## zinc blende Si₀.₅Ge₀.₅, Pd on the Si site (Pd_{Si}), an ordered alloy, charge +1, spin 1/2, about C3v symmetry, nucleus: Ge with 4 Si at 2.40 Å, 3.86 Å from the atom with the most spin, mean of 3 alike
PBEsol on HSE06 geometries results
remark: sensitive to the k-mesh; the isotropic part lacks core polarization
isotropic ⁷³Ge hyperfine coupling a: -8.45 MHz
axial ⁷³Ge hyperfine coupling b (A∥ = a + 2b): -1.74 MHz

## diamond-cubic germanium, Si–S complex (Si_{Ge}–S_{Ge}), at the measured lattice, charge +1, spin 1/2, about Cs symmetry, nucleus: Ge with 4 Ge at 2.44 to 2.45 Å, 6.09 Å from the atom with the most spin, mean of 2 alike
DD-PBE0 on HSE06 geometries results
remark: the isotropic part lacks core polarization
isotropic ⁷³Ge hyperfine coupling a: -12.1 MHz
axial ⁷³Ge hyperfine coupling b (A∥ = a + 2b): -1.11 MHz

## rutile germanium oxide, Os on the Ge site (Os_{Ge}), charge 0, spin 1, about D2h symmetry, nucleus: Ge with 6 O at 1.86 to 1.93 Å, 2.93 Å from the atom with the most spin, mean of 2 alike
DFT-HSE06 results
remark: the isotropic part lacks core polarization
isotropic ⁷³Ge hyperfine coupling a: 4.22 MHz
axial ⁷³Ge hyperfine coupling b (A∥ = a + 2b): 0.08 MHz

## bixbyite indium sesquioxide, Mg–Ge complex (Mg_{In}–Ge_{In}), charge +1, spin 1/2, on the In site with 6 O at a mean 2.18 Å and the In site with 6 O at a mean 2.19 Å, about C1 symmetry, nucleus: Ge with 6 O at 1.91 to 1.98 Å, part of the defect, 5.12 Å from the atom with the most spin
PBEsol on HSE06 geometries results
remark: a lower, rearranged state exists; the isotropic part lacks core polarization
isotropic ⁷³Ge hyperfine coupling a: 0.35 MHz
axial ⁷³Ge hyperfine coupling b (A∥ = a + 2b): -0.02 MHz